Calculated properties

α-cristobalite SiO2(101) with 4.9 single silanols per nm², reaction Al-O-H* + Sn(NMe2)4 → Al-O-Sn(NMe2)3* + HNMe2 (next cycle's ligand exchange; following O-H* + AlMe3 → O-AlMe2* + CH4 and then O-AlMe2* + H2O → O-AlMe(OH)* + CH4 and then O-AlMe(OH)* + H2O → O-Al(OH)2* + CH4; the grafted Al is bonded to one O and one OH of the surface), 1.63 nm² cell by r2SCAN+rVV10 (remark: this method missed its lab check on barriers; a barrierless path may exist; a lower path may exist; the starting surface has a lower form) -> forward barrier from the adsorbed state 0.19 eV, transition-state energy relative to the separated reactants -1.45 eV, transition-state energy relative to the adsorbed products 0.67 eV, overall barrier for reaction and desorption, taken as the largest uphill energy difference from any earlier to any later state 0.87 eV
amorphous In-Ga-Zn-O (In:Ga:Zn = 1:3:2), O atom (of a hydroxyl; neighbours Ga at 1.95 Å (which has 4 O), Zn at 2.00 Å (5 O), Zn at 2.22 Å (4 O); H at 1.003 Å; 1.0 Å from the defect) at interstitial H (charge +1; as a hydroxyl; nearest metals Ga at 2.3 Å, Zn at 2.4 Å, Zn at 2.5 Å, Zn at 2.7 Å and Ga at 2.9 Å) by r2SCAN with a full core hole (remark: such values missed their lab check; a learned potential made the glass; includes a lasting rearrangement of the glass) -> shift in the O K-edge absorption threshold with respect to the same atom without the defect 1.56 eV, change in oxygen K-edge X-ray absorption centroid energy from that of the same atom without the defect 1.31 eV